Calculated properties

crystal & symmetry & system & functional & result \\
\hline
Cd4S2SeTe & R3m, No. 160 & uniaxially strained by -0.75% along [1-100] & PBEsol & minimum optical phonon frequency ω_min at the Γ point (imaginary modes negative) 23.66 1/cm \\
LiTaPtHg & F-43m & - & PBEsol & minimum optical phonon frequency ω_min at the Γ point (imaginary modes negative) 125.3 1/cm; average high-frequency dielectric constant 22.28; direction-averaged n(0) 4.721; double refraction (n_e − n_o) 0.000 \\
Ti2FeIr2PtAl2 & P-4m2 & - & r²SCAN & minimum optical phonon frequency ω_min at the Γ point (imaginary modes negative) 97.38 1/cm \\
Sc2InAlN4 & C2/m & - & PBEsol & minimum optical phonon frequency ω_min at the Γ point (imaginary modes negative) 149.1 1/cm; average high-frequency dielectric constant 8.445; direction-averaged n(0) 2.906 \\
TeO3 & Pnnm, No. 58 & - & HSE06+D3(BJ) & minimum optical phonon frequency ω_min at the Γ point (imaginary modes negative) 80.65 1/cm \\
Ga4NAs2Sb & I-42m, No. 121 & external pressure of 1.5 GPa & MACE-MPA-0 (machine-learned potential) & minimum optical phonon frequency ω_min at the Γ point (imaginary modes negative) 73.39 1/cm \\
CoB & Pnma, No. 62 & applied [001]–[010] shear of +1.5% & HSE06 & minimum optical phonon frequency ω_min at the Γ point (imaginary modes negative) 193.5 1/cm \\
Ga4NP2As & Cm, No. 8 & +2.4% (001) biaxial strain & BEEF-vdW & minimum optical phonon frequency ω_min at the Γ point (imaginary modes negative) 63.54 1/cm \\